DFT results

r²SCAN+SOC predicts that a tetragonal BaCa₂Au₂(100) slab (I4/mmm) (7.2 Å thin film) (remark: doubtful: it includes the strain energy of another functional's geometry) has a surface energy of 0.54 J/m2. TM gives triclinic SrAs₂Se₄ (P1) a mean atomic volume of 27.9 Å^3/atom. N12 predicts that orthorhombic SnPtS₂Te₂ (Imm2) has a near-Fermi-level density of states (DOS, window half-width ≈ 0.4 eV) of 0.240 states/eV per atom. r²SCAN+SOC predicts that a trigonal Nb₃W₂Mo₄(10-10) slab (P-3m1) (15.5 Å thin film) has a computed energy gap of 0.00 eV.